Crystal  System  Method  Remark  log10 of the equilibrium site occupancy (fraction of sites) by the intact molecule at 250 °C, neglecting reactions
TiN (100), bare  bis(ethylcyclopentadienyl)manganese adsorbed, 1.16 nm² cell, gas at 10 Pa  transition-state theory on r2SCAN+rVV10  not checked against measurements; crowded by its periodic images; the adsorbed molecule has a nearly broken bond; the gas's spin state is unsure  -0.1
product state of Ru(chd)(CO)3 → Ru(chd)(CO)2* + CO on amorphous HfO2 with 6.7 OH per nm²  H2 adsorbed, 1.19 nm² cell, gas at 10 Pa  transition-state theory on HSE06-D3(BJ)//r2SCAN+rVV10  not checked against measurements; one patch of a glass that a learned potential made  -7.6